{"compound": "NH2/H-terminated GaN(10-10) (one NH2 on each top-layer Ga, one H on each top-layer N)", "system": "surface N atom (bonded to 3 Ga, and to Ga of the adsorbate; 1.7 Å below the adsorbate-free surface's top heavy atom) beside the adsorbed product of the step N-GaMe2* + NH3 → N-GaMe(NH2)* + CH4 (earlier: GaMe3 binds at N-H and loses Me as CH4), 1.01 nm⁻² coverage", "method": "r2SCAN+rVV10", "remark": "the product may have lower forms", "shortest bond length N-Ga [Å]": 1.93, "longest bond length N-Ga [Å]": 1.95, "bond length N-Ga (to the adsorbate) [Å]": 1.97}